Calculated properties

[rev-vdW-DF2] reaction AlH2(EtCp)* → AlH(EtCp)* + H* on Al/Ru-terminated RuAl(110): Al-H distance in the transition state (breaking bond) = 2.36 Å, magnitude of the transition state's imaginary frequency (rigid slab) = 251 cm-1, net Bader charge on the adsorbate in the transition state = -0.07 e, zero-point correction to the forward barrier = -0.03 eV
[rev-vdW-DF2] AlH(CH₃)₂Cl* → Al(CH₃)₂Cl* + H* on Al/Cu-terminated η2-CuAl(001) (axes b < c < a): Al-H distance in the transition state (breaking bond) = 2.87 Å, magnitude of the transition state's imaginary frequency (rigid slab) = 40 cm-1, net Bader charge on the adsorbate in the transition state = -0.95 e, zero-point correction to the forward barrier = -0.03 eV
[rev-vdW-DF2] reaction AlH(N(CH3)2)2* → Al(N(CH3)2)2* + H* on Al-terminated D023-ZrAl3(110): Al-H distance in the transition state (breaking bond) = 3.02 Å, magnitude of the transition state's imaginary frequency (rigid slab) = 316 cm-1, net Bader charge on the adsorbate in the transition state = -1.44 e, zero-point correction to the forward barrier = -0.07 eV